Computed values

Q: What does r2SCAN give for MgSnGe2O6 [C2/c]?
A: The mean Bader basin volume (Mg) is 5.2 Å³, the mean Bader basin volume (Sn) is 22.2 Å³, the mean Bader basin volume (Ge) is 8.1 Å³ and the mean Bader basin volume (O) is 16.5 Å³.